TiNbW2Ru4Co8 in I4mm by SevenNet-l3i5 (machine-learned potential) (remark: without LO-TO splitting) -> highest phonon wavenumber at q = 0 (without LO–TO splitting) 283 1/cm
Ba2PH in P4/nmm by PET-OMat-S (machine-learned potential) (remark: without LO-TO splitting) -> highest phonon wavenumber at q = 0 (without LO–TO splitting) 919 1/cm
C32H30O8S2 in P-1, P = 1 GPa by rVV10 (remark: without LO-TO splitting) -> highest phonon wavenumber at q = 0 (without LO–TO splitting) 3144 1/cm
calcium iridium indium germanide (Ca2Ir4InGe3) in P-4m2 by MACE-MPA-0 (machine-learned potential) (remark: without LO-TO splitting) -> highest phonon wavenumber at q = 0 (without LO–TO splitting) 239 1/cm
Sn4AsP3 in Pm-3m by r2SCAN (remark: without LO-TO splitting) -> highest phonon wavenumber at q = 0 (without LO–TO splitting) 216 1/cm
intermetallic Ni3Pd in I4/mmm by MACE-MPA-0 (machine-learned potential) (remark: without LO-TO splitting) -> highest phonon wavenumber at q = 0 (without LO–TO splitting) 240 1/cm
intermetallic TiNb4 in I4/m by PBEsol (remark: without LO-TO splitting) -> highest phonon wavenumber at q = 0 (without LO–TO splitting) 189 1/cm
MnAuCu in I4mm by PBEsol (remark: without LO-TO splitting) -> highest phonon wavenumber at q = 0 (without LO–TO splitting) 223 1/cm
silver indium gallium telluride (Ag2InGaTe4) in I-42m by PET-OMAD-S (machine-learned potential) (remark: without LO-TO splitting) -> highest phonon wavenumber at q = 0 (without LO–TO splitting) 204 1/cm
intermetallic Hf3Cr5 in Cmmm by PET-OMat-S (machine-learned potential) (remark: without LO-TO splitting) -> highest phonon wavenumber at q = 0 (without LO–TO splitting) 241 1/cm
Ru3MoN2 in P3m1 by PBEsol (remark: without LO-TO splitting) -> highest phonon wavenumber at q = 0 (without LO–TO splitting) 505 1/cm
lead titanium tin oxide (Pb2TiSnO6) in Pmm2 by PBEsol (remark: without LO-TO splitting) -> highest phonon wavenumber at q = 0 (without LO–TO splitting) 715 1/cm
Cd3Zn2Se3Te2 in Cm by Stillinger-Weber (force field) (remark: without LO-TO splitting) -> highest phonon wavenumber at q = 0 (without LO–TO splitting) 306 1/cm
zirconium palladium germanide (ZrPdGe) in P63mc by PBEsol (remark: without LO-TO splitting) -> highest phonon wavenumber at q = 0 (without LO–TO splitting) 234 1/cm
Cd5ZnSe4Te2 in P3m1 by PET-OMat-S+D3(BJ) (machine-learned potential) (remark: without LO-TO splitting) -> highest phonon wavenumber at q = 0 (without LO–TO splitting) 214 1/cm
InAlSb2 in R3m by PBEsol (remark: without LO-TO splitting) -> highest phonon wavenumber at q = 0 (without LO–TO splitting) 307 1/cm
Sc2NiAlO6 in R3 by SevenNet-l3i5 (machine-learned potential) (remark: without LO-TO splitting) -> highest phonon wavenumber at q = 0 (without LO–TO splitting) 603 1/cm
intermetallic Co4PtFe in Pmm2 by EAM (force field) (remark: without LO-TO splitting) -> highest phonon wavenumber at q = 0 (without LO–TO splitting) 296 1/cm
yttrium aluminum nitride (YAlN2) in C2/m by PET-OMAD-S (machine-learned potential) (remark: without LO-TO splitting) -> highest phonon wavenumber at q = 0 (without LO–TO splitting) 698 1/cm
magnesium cadmium zinc telluride (MgCd4Zn2Te7) in Imm2 by PET-MAD-S 1.6 (machine-learned potential) (remark: without LO-TO splitting) -> highest phonon wavenumber at q = 0 (without LO–TO splitting) 284 1/cm
LaMoSbO6 in P312 by PBEsol (remark: without LO-TO splitting) -> highest phonon wavenumber at q = 0 (without LO–TO splitting) 708 1/cm
Ca3OTe2 in P-3m1 by SevenNet-0 (machine-learned potential) (remark: without LO-TO splitting) -> highest phonon wavenumber at q = 0 (without LO–TO splitting) 271 1/cm
B2 FeRh by PBEsol (remark: without LO-TO splitting) -> highest phonon wavenumber at q = 0 (without LO–TO splitting) 197 1/cm
Sn3SeTe2 in P-3m1 by vdW-DF3-opt2 (remark: without LO-TO splitting) -> highest phonon wavenumber at q = 0 (without LO–TO splitting) 141 1/cm
yttrium arsenide (Y3As2) in R-3m by PBEsol (remark: without LO-TO splitting) -> highest phonon wavenumber at q = 0 (without LO–TO splitting) 212 1/cm
Al3Se3S in R-3m by PBEsol (remark: without LO-TO splitting) -> highest phonon wavenumber at q = 0 (without LO–TO splitting) 383 1/cm
barium platinum nickel antimonide (Ba2PtNiSb2) in P-6m2 by r2SCAN (remark: without LO-TO splitting) -> highest phonon wavenumber at q = 0 (without LO–TO splitting) 193 1/cm
Co2Pd2SbAs in P4mm by SevenNet-l3i5 (machine-learned potential) (remark: without LO-TO splitting) -> highest phonon wavenumber at q = 0 (without LO–TO splitting) 242 1/cm
indium gallium fluoride (InGaF6) in R-3 by PBEsol (remark: without LO-TO splitting) -> highest phonon wavenumber at q = 0 (without LO–TO splitting) 609 1/cm
RuCoNi2Al4 in Amm2 by PET-OMat-S (machine-learned potential) (remark: without LO-TO splitting) -> highest phonon wavenumber at q = 0 (without LO–TO splitting) 421 1/cm
gadolinium silver sulfide (GdAgS2) in R-3m by r2SCAN (remark: without LO-TO splitting) -> highest phonon wavenumber at q = 0 (without LO–TO splitting) 273 1/cm
Cu7Sn in Fm-3m by GFN1-xTB (tight binding) (remark: without LO-TO splitting) -> highest phonon wavenumber at q = 0 (without LO–TO splitting) 215 1/cm